LAK with a full core hole on r²SCAN geometries gives an O atom (neighbours Ga at 1.88 Å (which has 4 O), Zn at 1.98 Å (4 O), Zn at 2.00 Å (4 O), Zn at 2.04 Å (4 O)) in amorphous oxide of Ga and Zn in the atomic ratio 1:2 (melt-quench model no. 6, without defects, 1 eV smearing, energy calibration from the experimental ZnO peak position) (remark: such values missed their lab check; a learned potential made the glass) an O K-edge XANES onset energy at σ = 0.25 Mb of 532.94 eV, a centre of gravity of the oxygen K-edge X-ray absorption spectrum over 528–548 eV of 538.44 eV, a 1st peak energy in O K-XANES (of 3 peaks) of 534.8 eV, an energy of the 2nd of 3 peaks in the O K-edge XANES of 536.8 eV and an energy position of peak 3 of 3 in the O K-edge absorption spectrum of 546.8 eV.

PBEsol on r²SCAN geometries predicts that Bi on Si's site in ZrSi2 (space group Cmcm) (the lowest of the inequivalent sites, rich limits set by the pure elements or spontaneous vacancies, ignoring other compounds) (remark: not checked against measurements) has a heat of solution of bulk bismuth at the Zr-rich limit of 0.77 eV and a heat of solution of bulk bismuth at the Si-rich limit of 1.90 eV.

RPBE//r²SCAN+rVV10 predicts that the reaction O-Fe(iPr-amd)* + NH3 → O-Fe(NH2)* + HiPr-amd (co-reactant's ligand exchange; following O-H* + Fe(iPr-amd)2 → O-Fe(iPr-amd)* + HiPr-amd; the grafted Fe is bonded to one O and one OH of the surface; iPr-amd = N,N'-diisopropylacetamidinato) on α-cristobalite SiO2(101) with 4.9 single silanols per nm² (1.63 nm² cell) (remark: not checked against measurements) has a precursor-state adsorption energy before reaction (negative = bound) of -0.47 eV, an E(separated products) − E(separated reactants) of 0.11 eV, a best-site reaction energy including product desorption, from separated reactants to separated products (best of the sites found) of -0.06 eV, an E(adsorbed products) − E(separated reactants), before desorption of 0.03 eV and an energy required to desorb the gaseous product of 0.08 eV.

HSE06 on r²SCAN geometries predicts that an O atom (bonded to 3 Ga; 3.62 Å from the defect) at interstitial H (charge -1; as a hydroxyl; nearest metals Ga at 2.4 Å, Ga at 2.4 Å, Ga at 2.9 Å, Ga at 3.3 Å and Ga at 3.4 Å) in a-Ga2O3 (remark: such values missed their lab check; a learned potential made the glass; metals trap two of the electrons; includes a lasting rearrangement of the glass) has a ¹⁷O quadrupole coupling C_Q (eQV_zz/h) of 5.78 MHz.

DD-r²SCAN gives Cr substituting for In in indium monophosphide (net magnetization 3 μB (q = 0), 4 μB (q = -1)) (remark: such barriers missed their lab check, and real ones can be far lower) a Marcus electron-capture barrier, q = 0 of 0.17 eV and a hole capture barrier from Marcus theory (initial charge state -1) of 0.78 eV.

DFT-HSE06 predicts that Al on Si's site next to Al on Si's site in 3C-SiC (space group F-43m) (3C polytype, charge -1, spin 1/2, about C2v symmetry, nucleus: Si with 4 C at 1.83 to 1.89 Å, 1.83 Å from the atom with the most spin, mean of 2 alike) has a spin-up minus spin-down electron count in the atom's Voronoi cell of 0.000 electrons, a local s-channel spin population (PAW-sphere projection) of -0.003 electrons, a net p-electron spin within the atom's projector augmented-wave sphere of -0.007 electrons and a d contribution to the site's PAW-sphere spin magnetisation of 0.008 electrons.

rev-vdW-DF2 gives inward diffusion of fluorine at the Si-terminated (10-11) face of hexagonal MoSi2 (9.8 F/nm² adlayer (7/cell), weakest-bound atom, subsurface ≤ 2.15 Å deep → 2.15–4.3 Å deep, most stable site of each range, rest on the surface) (remark: not checked against measurements; a whole plane shifted sideways, so it may depend on the slab's size) an overall activation barrier Ea (not ZPE-corrected) of 1.08 eV, a ZPE-corrected barrier minus uncorrected barrier of -0.02 eV and a ν0(300 °C) of 6.2e+12 s⁻¹.

optB88-vdW//rev-vdW-DF2 predicts that cyclo[CCCH2CH2CCHCH2CH](ads) + O(ads) → cyclo[CCCH2CH2CCCH2CH](ads) + OH(ads) on Ir(100) (remark: not checked against measurements) has a reaction energy relative to isolated adsorbed species, without coadsorbate interactions of -0.52 eV.